First-principles data

orthorhombic W2TiMoTe8 (Pmm2), neutral W vacancy (V_W) (site 1 of 2), 24-atom supercell, referenced to the pure elements by PET-MAD-S 1.6 (machine-learned potential) (remark: doubtful: it includes the strain energy of another functional's geometry) -> defect formation energy 2.18 eV
tetragonal Hf2TiTaN (P4/mmm), neutral Hf antisite on the Ta site (Hf_Ta), 30-atom supercell, referenced to the pure elements by vdW-DF (remark: doubtful: it includes the strain energy of another functional's geometry) -> defect formation energy 0.12 eV
triclinic HgZn3SSe3 (P1), neutral native Se interstitial (Se_i), 32-atom supercell, referenced to the pure elements by DFT-r2SCAN -> defect formation energy 2.00 eV
trigonal K3Ta2PbO9 (P-3m1), neutral Pb antisite on the Ta site (Pb_Ta), 30-atom supercell, referenced to the pure elements by PET-OMAD-S (machine-learned potential) -> defect formation energy 10.29 eV
tetragonal LaAl2Si2 (I4/mmm), neutral Al vacancy (V_Al), 45-atom supercell, referenced to the pure elements by DFT-r2SCAN (remark: doubtful) -> defect formation energy -0.14 eV
Sc2FePt (Fm-3m), neutral Pt-on-Fe antisite, 32-atom cell, from the pure elements by DFT-PBEsol (remark: doubtful) -> defect formation energy -2.07 eV
In4PAs2Sb (P1), neutral Cu interstitial, 32-atom cell, from the pure elements by mBEEF (remark: doubtful: it includes the strain energy of another functional's geometry) -> defect formation energy 1.49 eV
orthorhombic Ni5Si2 (Cccm), neutral Ni vacancy (V_Ni) (13-fold site), Si-rich environment, 28 atoms per supercell by r2SCAN+rVV10 -> defect formation energy 0.72 eV
cubic V15Ru (Pm-3m), neutral vanadium vacancy (Vac_V) (site 4 of 4), Ru-rich environment, 32 atoms per supercell by PET-OMat-S (machine-learned potential) -> defect formation energy 2.55 eV
Y6RuO12 (R-3), neutral O vacancy (next to 1 Ru), 38-atom cell, from the pure elements by SevenNet-l3i5 (machine-learned potential) -> defect formation energy 1.62 eV
monoclinic Ga2Al6As5Sb3 (Cm), neutral Sb antisite on the As site (Sb_As) (site 4 of 5), 48-atom supercell, referenced to the pure elements by PET-MAD-S 1.6 (machine-learned potential) -> defect formation energy 0.65 eV
rhombohedral Y2Sc2GaN5 (R-3m), neutral native Sc interstitial (Sc_i), 30-atom supercell, referenced to the pure elements by DFT (LDA) (remark: doubtful: it includes the strain energy of another functional's geometry) -> defect formation energy -0.45 eV
tetragonal Cs2PdH2 (I4/mmm), neutral Cs vacancy (V_Cs), 25-atom supercell, referenced to the pure elements by MACE-MPA-0 (machine-learned potential) -> defect formation energy 0.89 eV
trigonal SrCaZn2Si2 (P-3m1), neutral native Si interstitial (Si_i), 24-atom supercell, referenced to the pure elements by r2SCAN+SOC -> defect formation energy 2.32 eV
Sn2PtS5Se, neutral Sn vacancy (V_Sn) (next to 6 S) in a sheet, 27-atom supercell, referenced to the pure elements by MACE-MPA-0+D3(BJ) (machine-learned potential) -> defect formation energy 4.16 eV
tetragonal MgPt6Al (P4/mmm), neutral Pt vacancy (V_Pt) (next to 4 Al and 8 Pt), 32-atom supercell, referenced to the pure elements by MACE-MPA-0 (machine-learned potential) -> defect formation energy 1.25 eV